DFT results

## amorphous HfO2 with 6.7 OH per nm², reaction [C2H3O2]* + HfCp(OMe)3 → OMe* + [C2H3O2]Hf(C5H5)(OMe)2* (HfCp(OMe)3 = (cyclopentadienyl)trimethoxohafnium) at a full inhibitor layer of acetic acid (bound by AcOH + OH* → C2H3O2* + H2O; 6.7 per nm²), less one molecule per cell,, 1.19 nm² cell
optB88-vdW//r2SCAN+rVV10 results
remark: not checked against measurements; one patch of a glass that a learned potential made
reaction energy (from the separated reactants to the adsorbed products): -1.46 eV

## TiN(100) (clean surface), bis(ethylcyclopentadienyl)ruthenium adsorbed on a full inhibitor layer of (dimethylamino)dimethyl(octyl)silane (bound by SiMe2(nOct)(NMe2) → SiC12H28N* + ½ H2; 1.1 per nm²), less one molecule per cell,, lateral cell area: 1.78 nm²
r2SCAN+rVV10 results
remark: not checked against measurements; its electronic state is in doubt
molecular adsorption energy (negative if bound): -1.28 eV